Simulation summary

Formula & Symmetry & Theory & Result \\
\hline
Mg-Ni-Ga compound MgNi₂Ga₃ & Cmcm, no. 63 & DFT-r2SCAN & avg. Bader charge (Mg) 1.56 e; avg. Bader charge (Ni) -0.79 e; avg. Bader charge (Ga) 0.01 e \\
ordered NiGe₀.₂₅Si₀.₇₅ & Pm, no. 6 & DFT-r2SCAN & avg. Bader charge (Ni) -0.42 e; avg. Bader charge (Ge) 0.18 e; avg. Bader charge (Si) 0.49 e \\
Ti₂CoIrAs₂ (titanium cobalt iridium arsenide) & Pm, no. 6 & DFT-r2SCAN & avg. Bader charge (Ti) 1.47 e; avg. Bader charge (Co) -0.62 e; avg. Bader charge (Ir) -1.22 e; avg. Bader charge (As) -0.55 e \\
Sr₂NiScPO₃ & P4/nmm, no. 129 & DFT-r2SCAN & avg. Bader charge (Sr) 1.55 e; avg. Bader charge (Ni) 0.10 e; avg. Bader charge (Sc) 1.99 e; avg. Bader charge (P) -0.84 e; avg. Bader charge (O) -1.45 e \\
V₂OF₅ & C2, no. 5 & r2SCAN+U & avg. Bader charge (V) 2.24 e; avg. Bader charge (O) -0.90 e; avg. Bader charge (F) -0.71 e \\
Ti-Co-Pt compound Ti₆Co₅Pt & Immm, no. 71 & DFT-r2SCAN & avg. Bader charge (Ti) 1.35 e; avg. Bader charge (Co) -1.19 e; avg. Bader charge (Pt) -2.16 e \\
La-Ir-Sn compound LaIr₂Sn₂ & I4/mmm, no. 139 & DFT-r2SCAN & avg. Bader charge (La) 1.66 e; avg. Bader charge (Ir) -1.32 e; avg. Bader charge (Sn) 0.49 e \\
Mg₁₇Zn₁₁Si (magnesium zinc silicide) & Cm, no. 8 & DFT-r2SCAN & avg. Bader charge (Mg) 1.41 e; avg. Bader charge (Zn) -1.99 e; avg. Bader charge (Si) -2.11 e \\
Y-Ni-Al compound YNi₂Al₅ & Immm, no. 71 & DFT-r2SCAN & avg. Bader charge (Y) 1.70 e; avg. Bader charge (Ni) -3.83 e; avg. Bader charge (Al) 1.19 e \\
Ti-Pt-Ga compound Ti₆PtGa & Pm3̄, no. 200 & DFT-r2SCAN & avg. Bader charge (Ti) 0.76 e; avg. Bader charge (Pt) -2.85 e; avg. Bader charge (Ga) -1.73 e \\
Cu-Zn-Al compound CuZn₆Al₂ & C2/m, no. 12 & DFT-r2SCAN & avg. Bader charge (Cu) -0.89 e; avg. Bader charge (Zn) -0.10 e; avg. Bader charge (Al) 0.75 e \\
RbBaTaSe₄ (rubidium barium tantalum selenide) & P2₁/m, no. 11 & r2SCAN+rVV10 & avg. Bader charge (Rb) 0.83 e; avg. Bader charge (Ba) 1.47 e; avg. Bader charge (Ta) 1.80 e; avg. Bader charge (Se) -1.02 e \\